First-principles data

crystal & symmetry & theory & lattice constant a [Å] & lattice constant c [Å] \\
\hline
tetragonal ordered Ge$_{0.5}$Si$_{0.5}$O$_2$ & I$\bar{4}$, #82 & r²SCAN & 4.968 & 7.455 \\